DFT (LDA) predicts that Cl_S (next to 3 Mo) in trigonal TiMoS2Se2 (P3m1, No. 156) (1 in 8) (remark: doubtful) has a density of states within about 0.4 eV of the Fermi level of 0.305 states/eV per atom.
DFT (r2SCAN) gives Nb_Ge (site 1 of 2) in monoclinic ordered Ge1.5Si1.5N4 (C2, No. 5) (1 in 6) a computed widest gap near the Fermi level of 2.184 eV and a computed gap between filled and empty levels of 0.385 eV.
When Si0.5Ge0.5 (alloy, amorphous) is measured, the optical gap is 1.43 eV (film, hydrogenated a-Si,Ge:H, about 50 at.% Ge, magnetron sputtered, Tauc plot). DFT-PBE gives Si_i^{×} in wurtzite Si0.5Ge0.5 (48-atom cell) a computed widest gap near the Fermi level of 0.321 eV and a computed gap between filled and empty levels of 0.000 eV.
DFT (LDA) gives Mg3Zn5S8 (Pm) a mean distance from Zn to its 4 nearest neighbours of 2.318 Å.
DFT-PBEsol gives Co_Fe in a sheet of H2FeO2 (1 in 7) (remark: doubtful: the moment doesn't fit the electron count, so bands are partly filled on this k-mesh) a computed widest gap near the Fermi level of 0.239 eV and a computed gap between filled and empty levels of 0.000 eV.
DFT (LDA) gives PbZnS2 (Cm) (remark: doubtful: it includes the strain energy of another functional's geometry) an energy of formation of -0.52 eV/atom.
DFT-PBEsol gives Ca substituting for K in rhombohedral KNbO3 (R3m) (1 in 7) a lattice constant a of 5.631 Å, a lattice constant c of 6.905 Å, a mean distance from the doped site to its 12 nearest neighbours of 2.760 Å and a change in volume per atom of -1.478 %.
DFT-PBE gives Zn_Ga in hexagonal Ti2Ga (P6_3/mmc, No. 194) (1 in 12) a substitution energy of 0.91 eV.